{"compound": "WC-type NbN", "system": "-3% uniaxial deformation along [11-20]", "method": "HSEsol", "remark": "without LO-TO splitting", "highest optical phonon frequency at Γ [1/cm]": 589}
{"compound": "LaAgCuAl₃", "space_group": "P-6m2", "method": "SCAN+rVV10", "average DOS within approximately ±0.2 eV of the Fermi level [states/eV per atom]": 0.285}
{"compound": "LiLaSTe", "space_group": "P3m1", "method": "HSE06 hybrid DFT", "lowest q = 0 optical phonon frequency ν_opt (minus sign if imaginary) [1/cm]": 85.60}
{"compound": "Mg₂Y₃Ag", "space_group": "P4/mmm", "method": "optB88-vdW", "heat of formation [eV per atom]": -0.19}
{"compound": "Cs₂V₂TeSSe₄", "space_group": "P1", "method": "DFT-LDA", "heat of formation [eV per atom]": -0.85}
{"compound": "TaMoGe₂Si₂", "space_group": "Amm2", "method": "r2SCAN meta-GGA", "heat of formation [eV per atom]": -0.23}
{"compound": "gray Se", "method": "r2SCAN+D3(BJ)", "a [Å]": 4.325, "unit-cell parameter c [Å]": 5.022, "volumetric mass density [g/cc]": 4.837, "average nearest-neighbor distance ⟨d_NN⟩ [Å]": 2.383, "shortest interatomic distance involving Se [Å]": 2.383, "experimental value": "a = 4.35, c = 4.96 Å (hexagonal (gray, γ), 291 K), density = 4.8 g/cm³ (hexagonal-rhombohedral, gray)"}
{"compound": "CaCN2", "space_group": "C2/m", "method": "PET-OMAD-S (machine-learned potential)", "shear modulus (VRH average) [GPa]": 15.72, "Young's modulus E in the Hill approximation [GPa]": 43.91, "Poisson's ratio (Voigt–Reuss–Hill average)": 0.397, "longitudinal sound speed in the polycrystalline material [km/s]": 6.282, "polycrystalline transverse sound velocity [km/s]": 2.597, "Debye temperature (elastic) [K]": 360.7}
{"compound": "L12 Ni₃Pd", "space_group": "Pm-3m", "method": "WC", "lowest q = 0 optical phonon frequency ν_opt (minus sign if imaginary) [1/cm]": 199.2}
{"compound": "HfScZnGa", "space_group": "I-4m2", "system": "fixed HfTiZnGa cell", "method": "r2SCAN meta-GGA", "average nearest-neighbor distance ⟨d_NN⟩ [Å]": 2.834, "mean bond length between the Sc site and its 12 nearest neighbours [Å]": 2.866}
{"compound": "Al₄As₃Sb", "space_group": "R3m", "system": "fixed Ga₄As₃Sb cell", "method": "r2SCAN meta-GGA", "remark": "without LO-TO splitting", "highest optical phonon frequency at Γ [1/cm]": 386}
{"compound": "Al₃P₂As", "space_group": "I-4m2", "method": "DFT-LDA", "elastic stiffness coefficient c13 [GPa]": 62.36, "elastic stiffness coefficient c33 [GPa]": 126.0, "elastic stiffness coefficient c44 [GPa]": 60.70, "Poisson's ratio (Voigt–Reuss–Hill average)": 0.264, "Vickers hardness (empirical model) [GPa]": 7.104, "longitudinal sound speed in the polycrystalline material [km/s]": 7.101}
{"compound": "Zn₅S₂Te₃", "space_group": "I-4m2", "method": "SCAN+rVV10", "heat of formation [eV per atom]": -0.61}
{"compound": "NbIr₂Ga", "space_group": "I4/mmm", "method": "DFT (PBEsol)", "average DOS within approximately ±0.2 eV of the Fermi level [states/eV per atom]": 0.349, "average electron speed at the Fermi level [10⁵ m/s]": 3.927, "shear modulus (VRH average) [GPa]": 81.48, "Young's modulus E in the Hill approximation [GPa]": 222.1, "elastic stiffness coefficient c11 [GPa]": 327.2, "elastic stiffness coefficient c12 [GPa]": 257.8}
{"compound": "CsKS", "space_group": "R-3m", "method": "DFT-LDA", "elastic stiffness coefficient c33 [GPa]": 28.79, "elastic stiffness coefficient c44 [GPa]": 10.24, "Poisson's ratio (Voigt–Reuss–Hill average)": 0.340, "longitudinal sound speed in the polycrystalline material [km/s]": 3.155, "polycrystalline transverse sound velocity [km/s]": 1.553, "Debye temperature (elastic) [K]": 157.2}
{"compound": "Y2ZrScP2", "space_group": "Immm", "system": "+0.8% biaxial strain in the (001) plane", "method": "r2SCAN meta-GGA", "remark": "without LO-TO splitting", "highest optical phonon frequency at Γ [1/cm]": 262}